First-principles data

According to r2SCAN, Mg3ZrAu2 intermetallic in Pmc21 has a formation energy of -0.47 eV per atom.